Computed values

Crystal; Case; Functional; Remark; Result
reaction Ru(acac)2(CO)* → Ru(acac)2* + CO* on Al/Ru-terminated RuAl(110); acac: acetylacetonate; r2SCAN+rVV10//rev-vdW-DF2; "this method puts whole depositions too far uphill; the slab's lower magnetic state isn't used"; energy change of the surface reaction, each species adsorbed on its own -0.33 eV
CH3OH(ads) → CH3O(ads) + H(ads) on Me-amd-precovered (2.4 nm⁻²) Ru(10-15); 1.69 nm² cell, Me-amd: N,N'-dimethylacetamidinate; r2SCAN+rVV10//rev-vdW-DF2; not checked against measurements; energy change of the surface reaction, each species adsorbed on its own -0.71 eV
H loss from cyclo[C(CH2CH)CHCHCHCH]* to the surface, giving cyclo[C(CH2C)CHCHCHCH]* + H*, on Ir(100); -; rev-vdW-DF2; not checked against measurements; energy change of the surface reaction, each species adsorbed on its own -0.14 eV
surface reaction CH3CH2I_ads → C2H5_ads + I_ads on Rh(111) with 3.0 × 10¹⁴ cm⁻² of preadsorbed CH2CHCH2; 1.01 nm² of surface per periodic cell; RPBE//rev-vdW-DF2; not checked against measurements; energy change of the surface reaction, each species adsorbed on its own -0.82 eV
reaction Si2H6* → 2 SiH3* on Ru/Si-terminated CsCl-type RuSi(110) precovered with 3.1 PF3 per nm²; 0.97 nm² of surface per periodic cell; optB88-vdW//rev-vdW-DF2; "not checked against measurements; an adsorbate has partly split; it may split as it lands"; energy change of the surface reaction, each species adsorbed on its own -0.33 eV
reaction Cu(CH3)* + H* → Cu* + CH4* on Al/Cu-terminated θ-CuAl2(101); -; rev-vdW-DF2; this method puts whole depositions too far uphill; energy change of the surface reaction, each species adsorbed on its own -0.40 eV
Ge(111), with one H on each top Ge atom; etch step I(g) → I (on the site's own Ge), with none of the surface's bonds parted (the first reaction of I• near the Ge-Ge back bond of (*Ge)3GeI), 1.25 nm² cell; rev-vdW-DF2//r2SCAN+rVV10; "not checked against measurements; its electronic state is in doubt; the product is barely a minimum; without the halogen atom's spin-orbit coupling"; E(product) − E(separated reactants) -0.48 eV
low-cristobalite SiO2(101) carrying 4.9 NH2 per 100 Å²; reaction N-H* + MgCp2 → N-Mg(C5H5)* + CpH (first ligand exchange), calculated in a cell of 1.63 square nanometers; r2SCAN+rVV10; "not checked against measurements; the surface is metastable, as it has a lower form"; "net energy change from isolated reactants to isolated products -0.17 eV; energy of the adsorbed products relative to the separated reactants, prior to desorption -0.42 eV; energy cost of releasing the product molecule from the surface into the gas phase 0.24 eV"
Al3O3N glass; reaction Al-N + H2 → Al-H + H-N of one molecule with one Al-N bond, for cleavage of one typical Al–N bond of length 1.89 Å, Al center bound to 1 O and 3 N, departing N bound to 4 Al, angles at N of 82°, 88° and 114° to the bond; r2SCAN+rVV10; "this method missed its lab check on reaction energies; a learned potential made the glass; other bonds change too; the search is unsure in glasses with a metal; the attacked bond doesn't fully break"; energy of the product minus that of the free molecule plus the empty glass 1.60 eV
surface reaction N2O_ads → N2_ads + O_ads on Mo(110) with 4.5 × 10¹⁴ cm⁻² of preadsorbed N(CH3)2; 1.12 nm² of surface per periodic cell; RPBE//rev-vdW-DF2; "not checked against measurements; an adsorbed state may be short-lived; it may split as it lands"; energy change of the surface reaction, each species adsorbed on its own -3.14 eV
reaction Al(Me-amd)(CH3)* → Al(CH3)* + Me-amd* on Al/Cu-terminated η2-CuAl(001) (axes b < c < a); Me-amd: N,N'-dimethylacetamidinate; optB88-vdW//rev-vdW-DF2; this method puts whole depositions too far uphill; energy change of the surface reaction, each species adsorbed on its own 0.51 eV
pristine anatase TiO2(001); "etch step (*Cl)2(*O)TiCl2 → the surface without it + TiCl4(g) (TiCl4 leaving; once the site has reacted with 4 HCl), simulation cell with a 1.28 nm² cross-section parallel to the surface"; rev-vdW-DF2//r2SCAN+rVV10; "not checked against measurements; it's only for a move to another site; the surface is metastable, as it has a lower form"; reaction energy excluding product desorption 0.93 eV
Ni(111) + 1.2 I nm⁻² (terrace); etch step *NiI + *I → NiI2(g) (the Ni is an adatom, and takes I from the terrace), simulation cell with a 0.83 nm² cross-section parallel to the surface; r2SCAN+rVV10; "not checked against measurements; the open-shell product is less sure"; "reaction energy to the separated products 3.97 eV; reaction energy of the product desorption step 4.16 eV"
Pt–F bond scission of PtF* to Pt* + F* over Pt(111); -; r2SCAN+rVV10//rev-vdW-DF2; this method puts whole depositions too far uphill; energy change of the surface reaction, each species adsorbed on its own 0.82 eV
surface step HfCl4* + SiI3* → HfCl3* + SiClI3* at the Si-terminated (210) surface of HfSi (axes b < c < a); -; r2SCAN+rVV10//rev-vdW-DF2; "this method puts whole depositions too far uphill; an adsorbate has partly split; a pose with a barely broken bond is lower"; energy change of the surface reaction, each species adsorbed on its own 0.82 eV
Si0.5Ge0.5(100)-(2×1) with one Cl per dimer atom; etch step Cl(g) → Cl (on its neighbour Si), with none of the surface's bonds parted (the first reaction of Cl• near the Ge-Si back bond of (*Si)2(*SiCl)GeCl), near the site: one Si atom starts bonded to Si at 2.35, Ge at 2.38, Ge at 2.40, Ge at 2.40 Å, 1.22 nm² cell; rev-vdW-DF2//r2SCAN+rVV10; "not checked against measurements; its electronic state is in doubt; one random arrangement of the alloy; without the halogen atom's spin-orbit coupling"; E(product) − E(separated reactants) -1.97 eV
the reaction CoH(PF3)4* → CoH(PF3)3* + PF3* on Co/Si-terminated CoSi(100) precovered with 15.4 Si per nm²; 1.56 nm² cell; r2SCAN+rVV10//rev-vdW-DF2; "this method puts whole depositions too far uphill; the layer is metastable; the slab's lower magnetic state isn't used"; energy change of the surface reaction, each species adsorbed on its own -0.43 eV
the reaction Si3H8* → SiH3SiHSiH3* + H* on Si-terminated NiSi2(111) precovered with 1.7 PF3 per nm²; 1.15 nm² cell; r2SCAN+rVV10//rev-vdW-DF2; "not checked against measurements; an adsorbed state may be short-lived"; energy change of the surface reaction, each species adsorbed on its own -1.08 eV
reaction Al(N(CH3)2)2(EtCp)* → Al(N(CH3)2)(EtCp)* + N(CH3)2* on Al-terminated Ni2Al3(10-11); -; optB88-vdW//rev-vdW-DF2; "this method puts whole depositions too far uphill; an adsorbate's ring lies on the surface, and has nearly left its metal"; energy change of the surface reaction, each species adsorbed on its own -0.21 eV
CH3Br(ads) → CH3(ads) + Br(ads) on tetragonal MoSi2(110) (Mo/Si termination); -; rev-vdW-DF2; not checked against measurements; energy change of the surface reaction, each species adsorbed on its own -1.13 eV
reaction AlCpCl2* → AlCpCl* + Cl* on Al-terminated D023-ZrAl3(110); -; r2SCAN+rVV10//rev-vdW-DF2; this method puts whole depositions too far uphill; energy change of the surface reaction, each species adsorbed on its own 0.00 eV
OH-functionalized amorphous InGaZnO4 (6.9 groups/nm²); reaction O-H* + Zr(NMe2)4 → O-Zr(NMe2)3* + HNMe2 (first ligand exchange), calculated in a cell of 1.16 square nanometers; RPBE//r2SCAN+rVV10; "not checked against measurements; one patch of a glass that a learned potential made"; "net energy change from isolated reactants to isolated products -0.55 eV; ΔE_rxn (separated reactants → separated products, best site found) -0.72 eV; energy of the adsorbed products relative to the separated reactants, prior to desorption -0.41 eV; energy cost of releasing the product molecule from the surface into the gas phase -0.14 eV"
bare GaAs(111)B-(2×2); reaction H2S(g) → SH* + H* (dissociative adsorption) at two atoms of one trimer (bare As and bare As), cell cross-section 1.66 nm² parallel to the surface; r2SCAN+rVV10; "not checked against measurements; other bonds change too"; energy of the product relative to the separated reactants 1.26 eV
β-Si3N4(0001) functionalized with 6.0 NH2 and 6.0 NH per square nanometer; "reaction N-H* + N-Ga(NH2)2* → (N)2Ga(NH2)* + NH3 (condensation; following N-H* + GaMe3 → N-GaMe2* + CH4 and then N-GaMe2* + NH3 → N-GaMe(NH2)* + CH4 and then N-GaMe(NH2)* + NH3 → N-Ga(NH2)2* + CH4; the grafted Ga is bonded to one N and one NH2 of the surface), calculated in a cell of 1.50 square nanometers"; RPBE//r2SCAN+rVV10; not checked against measurements; "reaction energy to the separated products 0.31 eV; best-site reaction energy to the separated products -0.37 eV; surface reaction energy before desorption of the gaseous product 0.08 eV; energy cost of releasing the product molecule from the surface into the gas phase 0.23 eV"